According to HISS, a complex of one nitrogen vacancy and 2 fluorine atoms near the interface of SiO₂ on GaN(11̄00) (0.5 Å into the GaN from interface 1) (remark: one site in one model; the defect moves or rebonds away from this site; includes a wider rearrangement of the stack; not checked against measurements) has an energy gained on binding 2 isolated fluorine atoms, Fermi level at the VBM of GaN of 5.77 eV and a binding energy of 2 F atoms with respect to free atoms, positive for bound, Fermi level at the middle of the GaN band gap of 9.83 eV.